First-principles data

[PBEsol] hydroxylated (101) face of α-cristobalite SiO2 with 4.9 OH nm⁻² present as single silanols, band of the Si-O stretch of OH bonded to Si (the higher in wavenumber of 2 such; one mode per cell) at the reacting site after the step O-Ru(EtCp)* + N2H4 → O-Ru(NHNH2)* + EtCpH (earlier: Ru(EtCp)(dmpd) binds at O-H and loses dmpd as Hdmpd; dmpd = 2,4-dimethylpentadienyl), cell area 1.6 nm² (remark: such values missed their lab check in r2SCAN+rVV10; the product may have lower forms): harmonic vibrational frequency = 977 cm-1